Computed values

| compound | symmetry | system | theory | remark | result |
|---|---|---|---|---|---|
| bare (001) face of beta-Mo$_2$N | - | surface N atom (bonded to 6 Mo; 2.3 Å below the surface's top heavy atom; one of 8 alike) | r²SCAN+rVV10 | - | shortest N–Mo bond 1.99 angstrom; maximum bond distance r$_{max}$(N–Mo) 2.14 angstrom |
| rhombohedral BaTiO$_3$ | - | aluminum-for-titanium substitution | r²SCAN with HSE06 band edges + a polaron self-interaction correction | a charge may not be stable; this method missed its lab check on levels | zero-phonon line (ZPL) for electron capture at q = 0 3.18 eV; lattice relaxation energy for electron capture by the 0 charge state 1.16 eV; avg. phonon energy (e⁻ capture at q = 0) 52 meV; lower bound on the Huang–Rhys factor S for electron capture in charge state 0 22.3; classical barrier for electron capture by multiphonon emission at a center of charge 0 0.87 eV; PL band width W(300 K) for electron capture by the 0 state 0.66 eV |
| an O vacancy with added H near the interface of amorphous HfO2 on amorphous SiO2 | - | 1.2 Å into the amorphous HfO2 from interface 1 | HSE06 | one site in one model; includes a wider rearrangement of the stack; its rebonding leaves an atom further out short of a bond; its depth differs with its charge; not checked against measurements | energy required to remove the H atom to a free atom, with the Fermi level at the CBM of amorphous HfO$_2$ 3.78 eV |
| ZrB$_2$ | P6/mmm | slip by [0001] on (11-20), interplanar spacing 1.58 Å at the slip plane | LDA on r²SCAN geometries | not checked against measurements | unstable stacking energy, atoms relaxed only perpendicular to the fault plane 3734 mJ/m² |
| single gas-phase pair of neutral Br and I atoms | - | most stable electronic state found, E = 0 for the dissociated atoms | scalar-relativistic CCSD(T) | not checked against measurements | interatomic potential energy U(r) at r = 1.3 Å 70.24 eV; interatomic potential energy U(r) at r = 1.4 Å 47.08 eV; interatomic potential energy U(r) at r = 1.5 Å 30.95 eV; interatomic potential energy U(r) at r = 1.6 Å 19.77 eV; interatomic potential energy U(r) at r = 1.8 Å 6.882 eV; interatomic potential energy U(r) at r = 2 Å 1.087 eV |
| underdense amorphous InGaZnO$_4$ of density 4.75 g/cm³ | - | In atom (neighbours O at 2.02, 2.05, 2.09, 2.19 and 2.28 Å; nearest metal Ga at 2.93 Å; 3.17 Å from the defect) at interstitial H (charge +1; as a hydroxyl; nearest metals Zn at 2.4 Å, In at 2.5 Å, Zn at 2.8 Å, Zn at 2.9 Å and Ga at 3.2 Å) | HSE06 ΔSCF on r²SCAN geometries | not checked against measurements; a learned potential made the glass; includes a lasting rearrangement of the glass; without the cell's charged background, about 0.2 eV higher per unit of positive charge | In 3d XPS binding energy shift vs. the mean over In atoms in the defect-free film 0.03 eV |
| the aqueous equilibrium [Ni(H2O)6]²⁺ + NH3 ⇌ [Ni(NH3)(H2O)5]²⁺ + H2O | - | - | PBE0-D3(BJ)/SMD//B3LYP-D4 with no outer waters | the same calculation in ωB97M-V/SMD missed its lab check; the method's mean absolute error on like measurements is 8.8 log units | decadic logarithm of the complexation constant at 25 °C 7.5 |
| vapor-phase abstraction reaction of RuCl4 with hydrogen atoms producing RuCl3 and HCl | - | - | ωB97M-V//ωB97X-D3(BJ) | - | Eckart tunneling factor at the highest transition state (100 °C, quartet path) 1; Eckart tunneling factor at the highest transition state (200 °C, quartet path) 1; Eckart tunneling factor at the highest transition state (300 °C, quartet path) 1; Eckart tunneling factor at the highest transition state (400 °C, quartet path) 1 |
| 4H-SiC | P63mc | Pd on Si's site, in its lowest form at each charge | r²SCAN | not checked against measurements | ε(+/0) − E$_v$ 0.75 eV; dε(+1/0)/dP, referenced to the VBM 5 meV/GPa; pressure coefficient of the (+1/0) transition level relative to the conduction band, as depth below the CBM -2 meV/GPa |
| Si(100)-(2×1):H (one H per dimer atom) | - | reaction Si-H* + SiH3(NSi2H6) → Si-SiH3* + disilazane (ligand exchange on a hydrogen-ended surface), cell area 1.18 nm² | transition-state theory on HSE06-D3(BJ)//r²SCAN+rVV10 with a ωB97M-V cluster correction | not checked against measurements | log10 of the barrier-crossing rate in s⁻¹ per vacant site from the gas phase at 100 °C and 1 Torr -17.5; log10 of the barrier-crossing rate in s⁻¹ per vacant site from the gas phase at 200 °C and 1 Torr -13.8; log10 of the barrier-crossing rate in s⁻¹ per vacant site from the gas phase at 300 °C and 1 Torr -11.3; log10 of the barrier-crossing rate in s⁻¹ per vacant site from the gas phase at 400 °C and 1 Torr -9.6; log_10 k(100 °C) for barrier crossing by the adsorbed reactant (k in s⁻¹) -12.7; log_10 k(200 °C) for barrier crossing by the adsorbed reactant (k in s⁻¹) -7.5 |
| Ge | Fd-3m | B on Ge's site at the intrinsic stacking fault on (111), charge state 0, with its electron or hole retained, as under heavy doping | r²SCAN (VASP) | not checked against measurements | ΔE$_{seg}$ (site adjacent to the fault plane, nearest position, negative = segregation favored) 0.045 eV; minimum segregation energy among sites near the fault, negative if attractive -0.010 eV |
| SiI$_4$ adsorbed on the Ni/Si-terminated NiSi(111) surface | - | - | RPBE//rev-vdW-DF2 | the same calculation in rev-vdW-DF2 missed its lab check; some starts fell apart, so it may be short-lived | E$_{ad}$ (negative = bound) 0.30 eV; formation energy (gas-phase references: HI, SiH$_4$, H$_2$) -2.02 eV |
| gas-phase silylation InCp + SiH4 → In(SiH3) + CpH | - | - | CCSD(T)//ωB97X-D3(BJ) | not checked against measurements | heat of reaction ΔH at 298 K 163.8 kJ/mol |
| elementary step CH$_3$C(O)O* + * → CH$_2$C(O)O* + H* on Rh(111) | - | - | harmonic transition-state theory on optB88-vdW//rev-vdW-DF2 | the same calculation in rev-vdW-DF2 missed its lab check on barriers | log10 of the rate constant of the forward reaction in s⁻¹ at 200 °C 1.9; log10 of the rate constant of the forward reaction in s⁻¹ at 300 °C 3.7; log10 of the rate constant of the forward reaction in s⁻¹ at 400 °C 5.0; base-10 logarithm of the per-site reverse rate constant in s⁻¹ at 300 °C and unit coverages 7.9 |
| a-SiO$_2$ with an OH site density of 4.1 sites/nm² | - | reaction O-[C3H9Si]* + AlEt3 → O-AlEt2* + [C3H9Si]Et (AlEt3 = triethylaluminium) at a full inhibitor layer of (dimethylamino)trimethylsilane (bound by SiMe3(NMe2) + H* → SiC3H9* + C2H7N; 2.8 per nm²), 1.45 nm² supercell, gas pressure 10 Pa | transition-state theory on optB88-vdW//r²SCAN+rVV10 | not checked against measurements; one patch of a glass that a learned potential made; the slab has a lower form; with estimated vibrations | log10 of net reaction events per site per second at 150 °C, disregarding competing reactions -16.9; log10 of net reaction events per site per second at 250 °C, disregarding competing reactions -14.4; log10 of net reaction events per site per second at 350 °C, disregarding competing reactions -12.6 |
| gas-phase reaction GeMe3(NEt2) → GeMe3(NHEt) + C2H4 | - | - | PBE0-D3(BJ) | not checked against measurements | heat of reaction at 298 K (ΔH, negative if exothermic) 85.5 kJ/mol; molar reaction entropy Δ_rS_m at 298 K and 1 bar 171 J/(mol K) |
| amorphous In-Zn mixed oxide with a molar In-to-Zn ratio of 5:1 | - | In atom (bonded to 5 O; 3.66 Å from the defect) at an O vacancy holding one H (charge -1; as H on metal; the missing O was bonded to 3 In; nearest metals In at 1.9 Å, In at 2.0 Å, In at 2.4 Å, In at 2.7 Å and Zn at 4.0 Å) | r²SCAN | such values missed their lab check, which had only other elements; a learned potential made the glass; the structure isn't a minimum in HSE06; it may ionize in a larger cell; metals trap two of the electrons, and in HSE06 such forms are almost never as stable as charge +1 | C_Q(¹¹⁵In) -219 MHz; quadrupole asymmetry parameter η 0.14 |
| gaseous BH2I | - | name: iodoborane | PBE0-D3(BJ)//ωB97X-D3(BJ) | not checked against measurements | vertical electron affinity 0.45 eV; adiabatic electron affinity (AEA) 0.66 eV; vertical detachment energy (VDE) of the anion 1.16 eV |
| clean (110) facet of W | - | reaction [C3H9O3Si]* + HfCl4 → Cl* + [C3H9O3Si]HfCl3* at a full inhibitor layer of trimethoxy(phenyl)silane (bound by SiPh(OMe)3 → SiC9H13O3* + ½ H2; 1.3 per nm²), 1.48 nm² supercell, gas pressure 10 Pa | transition-state theory on r²SCAN+rVV10 | not checked against measurements; a lower path may exist; from a constrained structure, not a true saddle; the top may be a constrained point on the way into the layer; with estimated vibrations | log10 of the first-order pre-exponential factor for reaction of the adsorbed species in s⁻¹ at 250 °C 13.5; log10 of the first-order rate constant for reaction of the adsorbed species, in s⁻¹, at 250 °C 5.7 |
| wurtzite CoO(0001) with 5.7 bridging OH per nm² (a model of cobalt's native oxide) | - | reaction [C6H6N]* + Ru(EtCp)2 → EtCp* + [C6H6N]Ru(EtCp) (Ru(EtCp)2 = bis(ethylcyclopentadienyl)ruthenium) at a full inhibitor layer of aniline (bound by aniline + OH* → C6H6N* + H2O; 3.6 per nm²), less one molecule per cell,, 1.40 nm² cell, gas at 10 Pa | transition-state theory on r²SCAN+rVV10 | not checked against measurements; from a constrained structure, not a true saddle; with estimated vibrations | log10 of the first-order pre-exponential factor for reaction of the adsorbed species in s⁻¹ at 250 °C 12.4; log10 of the first-order rate constant for reaction of the adsorbed species, in s⁻¹, at 250 °C -18.0 |
| m-HfO$_2$ | - | ruthenium-for-hafnium substitution, charge -1, spin 1/2, about C1 symmetry, nucleus: Hf with 7 O at 2.04 to 2.24 Å, 3.15 Å from the atom with the most spin | HSE06 | hardly checked against measurements for such a metal; the isotropic part lacks core polarization | ¹⁷⁷Hf principal hyperfine coupling constant (smallest in magnitude) 16.5 MHz; ¹⁷⁷Hf HFC principal value A$_{ii}$ (second largest in magnitude) 17.2 MHz; hafnium-177 hyperfine interaction tensor eigenvalue farthest from zero 18.4 MHz |
| single gas-phase pair of neutral Cs atoms | - | energetically lowest electronic state obtained | scalar-relativistic r²SCAN | - | energy spacing of the two most stable electronic configurations identified at an interatomic distance of 1.1 Å 0.23 eV; energy spacing of the two most stable electronic configurations identified at an interatomic distance of 1.2 Å 0.46 eV; energy spacing of the two most stable electronic configurations identified at an interatomic distance of 1.3 Å 0.15 eV; energy spacing of the two most stable electronic configurations identified at an interatomic distance of 1.4 Å 0.32 eV; energy spacing of the two most stable electronic configurations identified at an interatomic distance of 1.5 Å 0.72 eV; energy spacing of the two most stable electronic configurations identified at an interatomic distance of 1.6 Å 0.50 eV |
| amorphous In-Ga-Zn oxide (In:Ga:Zn = 5:1:3) | - | O atom (bonded to 3 In and 1 Zn; 3.43 Å from the defect) at an O vacancy holding one H (charge +1; as H on metal; the missing O was bonded to 1 Ga and 2 Zn; nearest metals Ga at 1.9 Å, Zn at 2.0 Å, Zn at 2.3 Å, In at 3.0 Å and Ga at 3.4 Å) | r²SCAN | not checked against measurements; a learned potential made the glass; without the cell's charged background, about 0.2 eV higher per unit of positive charge; with the core hole its sign may differ | initial-state ΔBE(O 1s) vs. the O mean in the defect-free film 0.10 eV; initial-state O 1s core-level shift (CLS) from the same atom's binding energy in the pristine structure 0.31 eV |
| MgAl$_2$O$_4$ spinel | Fd-3m | lanthanum-for-aluminum substitution | r²SCAN | - | N$_{unpaired}$ (q = +1) 1; N$_{unpaired}$ (q = 0) 0.0 |
| amorphous Ga-Zn mixed oxide with a molar Ga-to-Zn ratio of 1:1 | - | O atom (bonded to 1 Ga and 2 Zn; 3.09 Å from the defect) at interstitial H (charge -1; as H on metal; nearest metals Zn at 1.7 Å, Zn at 1.9 Å, Ga at 2.4 Å, Ga at 3.2 Å and Zn at 3.3 Å) | r²SCAN | not checked against measurements; a learned potential made the glass; usually not the lowest form at this charge; without the cell's charged background, about 0.2 eV higher per unit of positive charge; with the core hole its sign may differ | initial-state ΔBE(O 1s) vs. the O mean in the defect-free film 0.14 eV; initial-state O 1s core-level shift (CLS) from the same atom's binding energy in the pristine structure -0.04 eV |
| reaction Mo(CH2CHCH2)Cp(CO)2* → MoCp(CO)2* + CH2CHCH2* on Mo(111) | - | - | RPBE//rev-vdW-DF2 | this method puts whole depositions too far uphill | reaction energy at infinite separation of the adsorbed species -1.53 eV |
| wurtzite AlN co-doped with Ca (8.33% of cation sites) and Hf (8.33% of cation sites) | - | (0001)-oriented film at -2% biaxial strain, single Al$_{40}$Ca$_4$Hf$_4$N$_{48}$ special quasirandom structure | r²SCAN+rVV10 | this method missed its lab check | ion-clamped dielectric constant perpendicular to c 4.58; high-frequency relative permittivity ε$_∞$ along c 4.83 |
| amorphous In-Zn mixed oxide with a molar In-to-Zn ratio of 1:3 | - | O atom (neighbours Zn at 1.98 Å (which has 4 O), Zn at 2.09 Å (4 O), In at 2.13 Å (5 O), In at 2.14 Å (5 O)), lower-energy rearrangement of defect-free quenched sample 3, with a broadening of 1 eV, photon energies calibrated to the peak measured for ZnO | r²SCAN with half a core hole | such values missed their lab check; a learned potential made the glass | photon energy at which the O K-edge absorption cross section first reaches 0.25 Mb 531.49 eV; center of mass of the O K-edge XAS spectrum between 528 and 548 eV 538.71 eV; photon energy of the 1st of 3 absorption maxima at the oxygen K edge 535.3 eV; energy of the 2nd of 3 peaks in the O K-edge XANES 537.3 eV; O K-edge photoabsorption peak location (no. 3 of 3) 542.8 eV |
| single Mn atom on free-standing monolayer 1H-WSe$_2$ with a V_WSe3 vacancy complex (one W and three neighbouring Se, cut from the upper face) | - | - | RPBE on r²SCAN+rVV10 geometries | the same calculation in r2SCAN+rVV10 missed its lab check | binding energy at the global-minimum site with respect to the free atom, positive if bound 3.85 eV; transition-state energy relative to the isolated atom, for passage through the sheet -3.73 eV; energy of the lowest-energy site referenced to the adatom on the pristine sheet -3.94 eV; transition-state energy of through-layer migration, adatom on the pristine layer as reference -3.82 eV |
| alpha-Al2O3 | R-3c | Ge on Al's site, charge 0, spin 1/2, about C3 symmetry, nucleus: O with 3 Al at 1.84 to 1.96 Å and 1 Ge at 1.97 Å, 1.97 Å from the atom with the most spin, mean of 3 alike | r²SCAN on HSE06 geometries | this charge is never the stable one; in a test radical the isotropic part was over 25% off the all-electron value | a$_{iso}$(¹⁷O) -140 MHz; uniaxial hyperfine constant b of the oxygen-17 nucleus (A∥ = a + 2b) -20.6 MHz |
| gas-phase dissociative electron attachment e⁻ + SnMe3(SiH3) → SnMe2(SiH3) + CH3⁻ | - | - | B2GP-PLYP-D3(BJ)//ωB97X-D3(BJ) | not checked against measurements | thermochemical threshold E$_{th}$(0 K) 2.88 eV |
| gas-phase abstraction Ru(dmpd)2 + CH3 → Ru(CH3C(CH2)CHC(CH2)CH2)(dmpd) + CH4 | - | dmpd: 2,4-dimethylpentadienyl | transition-state theory with Eckart tunneling on PBE0-D3(BJ)//ωB97X-D3(BJ) | not checked against measurements | log10 of the high-pressure-limit rate constant (cm³ molecule⁻¹ s⁻¹) at 100 °C -15.9; log10 of the high-pressure-limit rate constant (cm³ molecule⁻¹ s⁻¹) at 200 °C -15.4; log10 of the high-pressure-limit rate constant (cm³ molecule⁻¹ s⁻¹) at 300 °C -15.0; log10 of the high-pressure-limit rate constant (cm³ molecule⁻¹ s⁻¹) at 400 °C -14.7 |